compound  symmetry  system  functional  result
PbPdO2  Pccm  -  r2SCAN+rVV10  E_f -0.9 eV per atom
TaNiGa  F-43m  temperature: 300  Boltzmann equation in PET-MAD, on a structure that the potential relaxed and DFT didn't  wave-like tunneling fraction of κL at 300 K from the Boltzmann transport equation with a machine learning potential 0.00 %; relative contribution of four-phonon processes to the scattering of heat-carrying modes at 300 K, from the Boltzmann transport equation with a machine-learned potential 3.0 %; mean free path above which phonons carry half of the heat at 300 K (Boltzmann transport, machine-learned potential) 87.5 nm; κL along a at 300 K (MLIP, BTE) 20.35 W m-1 K-1; κL along b at 300 K (BTE, MLIP) 20.35 W m-1 K-1; lattice thermal conductivity along [001] at 300 K obtained by solving the BTE with MLIP force constants 20.35 W m-1 K-1
Na1 Sb1 Se2  R-3m, #166  -  r2SCAN, of the electrons alone, at long wavelengths  birefringence Δn 1.101; optical index n 3.262
TaNbN2  P-6m2  -  DFT-r2SCAN  G 236 GPa; Young's modulus (Y) 576 GPa
B6 O13 Zn4  I-43m, #217  temperature: 300  Boltzmann equation in r2SCAN  average phonon linewidth-to-frequency ratio at 300 K from the Boltzmann transport equation with r2SCAN 0.87 %
Hg2MoO4  C2/c  -  r2SCAN with independent particles and HSE06's gap, at long wavelengths  static birefringence Δn (IPA) 0.513; long-wavelength refractive index (IPA) 2.27
B1 Be1 Zr1  P-6m2, #187  -  DFT-r2SCAN  G 162 GPa; Young's modulus (Y) 372 GPa
Hg2 Ni3 O8  C2/m, #12  temperature: 900, bands: hse06, carriers: electrons, doping: 19  perturbation theory (r2SCAN+U)  ε∞ (AMSET input) 10.5
O6 P4 Se1  P2_1/c, #14  -  r2SCAN+rVV10  ρ_calc 2.82 g/cc; formation energy ΔEcp relative to the most competing phases 149 meV per atom; cohesive energy Ec 4.61 eV per atom
O19 Re6 Sr4  I23, #197  -  r2SCAN, Reuss's bound at 300 K  Reuss bulk modulus KR at 300 K (r2SCAN) 126.2 GPa
Re4Al7Ge  P3212  -  DFT-r2SCAN  vF (rms) 1.78 10⁵ m/s; unscreened plasma frequency along a 1.54 eV; b-axis plasma frequency 1.54 eV; ωp,c 2.78 eV
P2 Si1 Zn1  I-42d, #122  temperature: 300  Boltzmann equation in PET-MAD, on a structure that the potential relaxed and DFT didn't  wave-like tunneling fraction of κL at 300 K from the Boltzmann transport equation with a machine learning potential 0.69 %; relative contribution of four-phonon processes to the scattering of heat-carrying modes at 300 K, from the Boltzmann transport equation with a machine-learned potential 6.2 %; mean free path above which phonons carry half of the heat at 300 K (Boltzmann transport, machine-learned potential) 386.0 nm; κL along a at 300 K (MLIP, BTE) 26.43 W m-1 K-1; κL along b at 300 K (BTE, MLIP) 26.43 W m-1 K-1; lattice thermal conductivity along [001] at 300 K obtained by solving the BTE with MLIP force constants 24.60 W m-1 K-1